Calculated properties

Q: What does r2SCAN+rVV10 give for GaAl3Sb4 (P-43m)?
A: The bulk-to-shear modulus ratio is 1.74, the longitudinal wave velocity is 4.69 km/s, the S-wave velocity V_S is 2.68 km/s, the average sound velocity is 2.98 km/s, the Debye characteristic temperature is 288 K and the glass limit of κ_lat is 0.59 W/(m K).

Task: estimate the r2SCAN+rVV10 result for C14H8Mn2N2O10 (P2_1/c).
Answer: G 14.7 GPa, Young's modulus of elasticity 37.2 GPa, Poisson's ratio (μ) 0.27, volumetric mass density 2.12 g/cm³, bulk modulus 18.3 GPa and elastic anisotropy index Aᵁ 7.3